Simulation summary

compound & system & method & remark & base-10 logarithm of the uptake rate on Ru(0001) relative to SiOCH at 150 °C & base-10 logarithm of the uptake rate on Ru(0001) relative to SiOCH at 250 °C & base-10 logarithm of the uptake rate on Ru(0001) relative to SiOCH at 350 °C \\
\hline
bare Ru(0001) surface versus a methylated amorphous SiO2 surface used to model SiOCH, with 2.8 Si-CH3 and 1.4 OH per nm² & initial uptake of tricarbonyl(trimethylenemethane)ruthenium after the inhibitor acetic acid (100 Pa; a full layer wherever it stays), precursor at 10 Pa & transition-state theory on r2SCAN+rVV10 (no better than guessing on published processes) & this method missed its lab check on sticking probabilities; first steps on ideal surfaces, not a film's selectivity; one patch of a glass that a learned potential made; the slab may have a lower form; this approach missed its lab check on selectivity; uptake on Ru(0001) is rough; uptake on SiOCH may be too high & -9.0 & -7.4 & -6.3 \\